Compound, System, Theory, Remark, Result
"SiH₂Cl adsorbed on (112)-oriented, Si-terminated tetragonal MoSi₂ after prior adsorption of 14.5 F atoms/nm²", periodic surface cell of 1.24 square nanometres, optB88-vdW//rev-vdW-DF2, "the same calculation in rev-vdW-DF2 missed its lab check on clean surfaces; the surface itself rearranges; the layer rearranges into a higher form than its reference, and a lower one may exist; the layer has a lower arrangement that the search missed; may include a further rebuilding of the surface", "ΔE_form with SiH₄, HCl and H₂ gases as the energy reference -1.00 eV"
(101) surface of α-cristobalite SiO₂ with 4.9 Q³ silanols/nm², "band of the antisymmetric Ru-C stretch of CH bonded to two C and Ru (mixed with the skeletal bend at CH bonded to two C and Ru; one mode per cell) at the reacting site after the step O-H* + Ru(EtCp)(dmpd) → O-Ru(EtCp)* + Hdmpd (dmpd = 2,4-dimethylpentadienyl), slab model with a cell area of 1.6 nm²", rev-vdW-DF2, the product may have lower forms, ⟨d⟩ of the stretching bonds 2.104 Å
Ti on S's site in free-standing monolayer 2H-WS2, -, rev-vdW-DF2, -, most stable charge state for E_F at midgap 0.00 e
fluorinated (1̄11) facet of m-HfO₂ carrying 18.3 F per square nanometre, "reaction Hf(CH3COO)* + 3 F* → Hf vacancy + HfF3(CH3COO)(g) at a top Hf atom (originally bonded to already come out onto the surface, 6.3 Å from its site, and has 6 F), reconstructed surface, 1.31 nm² cell", ωB97M-V//r2SCAN+rVV10, "not checked against measurements; a state may be metastable; the surface has many rebuilt forms, and lower ones may exist; the surface is metastable, as it has a lower form", E_des of the etch product 3.33 eV
gaseous AlMe3(PH3), name: trimethyl(phosphine)aluminium, B2GP-PLYP-D3(BJ)//ωB97X-D3(BJ), not checked against measurements, vertical ionization energy 9.13 eV; ionization energy (adiabatic) 8.10 eV
Ti(NH₃)I₄* fragmentation step giving TiI₄* + NH₃* on a TiN(100) slab with an N/Ti mixed termination, -, RPBE//rev-vdW-DF2, "no saddle, and the path may rise further; the top lies below the separated reactants or products", ΔE_max of the proposed path vs. adsorbed reactant 0.32 eV
stack of two antiparallel SnSe₂ monolayers slipping from the AbC AcB to the AbC BaC stacking sequence, "-4% equibiaxial strain, bottom-up stacking notation, uppercase anions", r2SCAN+rVV10, not checked against measurements, "a (constrained to the lattice constant of an identically strained monolayer) 3.663 Å; change in the electrostatic potential jump, upper minus lower vacuum -14.3 mV; reversible 2D polarisation P_⊥ (half the absolute change in perpendicular dipole moment per unit area) 0.063 pC/m; interlayer binding energy E_b 16.92 meV/Å^2; potential energy barrier for sliding one layer over the other 14.73 meV per unit cell; sliding barrier per area ΔE/A 1.268 meV/Å^2"
BH adlayer on the W(110) surface, periodic surface cell of 1.14 square nanometres, RPBE//rev-vdW-DF2, lies above a mixture of thinner and denser layers in rev-vdW-DF2, "average formation energy per adsorbate at a coverage of 2.6 nm⁻², relative to gas-phase BH₃ and H₂ -1.77 eV; average formation energy per adsorbate at a coverage of 10.5 nm⁻², relative to gas-phase BH₃ and H₂ -1.70 eV"
single gas-phase pair of neutral Ru and Cs atoms, energetically lowest electronic state obtained, scalar-relativistic r2SCAN, -, excitation energy from the lowest to the next electron configuration found at 1.4 Å 0.45 eV; excitation energy from the lowest to the next electron configuration found at 1.5 Å 0.10 eV; excitation energy from the lowest to the next electron configuration found at 1.6 Å 0.49 eV; excitation energy from the lowest to the next electron configuration found at 2.2 Å 0.45 eV
formation of Ta(NH)* and HF* from Ta(NH)F* and H* on the nitrogen-terminated (101̄1) facet of ε-TaN, -, harmonic transition-state theory on RPBE//rev-vdW-DF2, a reactant or product has no intact minimum, "log10 of the forward rate constant in s⁻¹ at 200 °C, per site at unit coverages -25.4; log10 of the forward rate constant in s⁻¹ at 300 °C, per site at unit coverages -18.5; log10 of the forward rate constant in s⁻¹ at 400 °C, per site at unit coverages -13.6"
reaction CO* → C* + O* on Si-terminated C54-TiSi2(111) precovered with 13.2 Si per nm², periodic surface cell of 1.36 square nanometres, harmonic transition-state theory on optB88-vdW//rev-vdW-DF2, the same calculation in rev-vdW-DF2 missed its lab check on clean surfaces' barriers; the surface itself rearranges; the search may have missed a lower arrangement of the layer, "log10 of the rate constant of the forward reaction in s⁻¹ at 200 °C 9.4; log10 of the rate constant of the forward reaction in s⁻¹ at 300 °C 10.1; log10 of the rate constant of the forward reaction in s⁻¹ at 400 °C 10.6; log10 of the site-normalized backward rate constant in s⁻¹ at unit coverages, 300 °C -2.6; log10 of the reaction probability per gas-surface collision at 300 °C -0.1"
α-MoO₃(010) following HF adsorption on the bare surface to θ = 5.4 nm⁻², "reaction HF(g) → HF(surface, split or whole), in-plane supercell area: 1.29 nm2", (RPA+rSE)@PBEsol//r2SCAN+rVV10, "not checked against measurements; a rebuilt layer, which a real surface needn't reach; rSE may overbind here; the slab may be too thin", mean energy of reaction for building up this coverage from zero -0.57 eV
single gas-phase pair of neutral Br and Pd atoms, "lowest state found, φ defined by V(r) = (Z_1Z_2e²/4πε_0r)φ(r)", scalar-relativistic r2SCAN, not checked against measurements, interatomic screening function at 2.2 Å separation -0.000261
diamond-cubic germanium, "substitutional platinum, μ_tot(q = -1) = 1 μB, μ_tot(q = -2) = 0 μB", DD-r2SCAN, the spin is unsure, offset ΔQ of the potential energy curve minima for charge states -1 and -2 3.29 amu^½ Å; maximum atomic displacement between charge states -1 and -2 0.14 Å
the gas-phase ligand exchange AlCl3 + SiH2I2 → AlCl2I + SiH2ClI, -, ωB97M-V//ωB97X-D3(BJ), -, ratio of the Eckart tunneling-corrected to the uncorrected rate constant for the highest TS at 100 °C 1; ratio of the Eckart tunneling-corrected to the uncorrected rate constant for the highest TS at 200 °C 1; ratio of the Eckart tunneling-corrected to the uncorrected rate constant for the highest TS at 300 °C 1; ratio of the Eckart tunneling-corrected to the uncorrected rate constant for the highest TS at 400 °C 1
gaseous GaMe, name: methylgallium, ωB97M-V//ωB97X-D3(BJ), -, vertical ionization energy 7.93 eV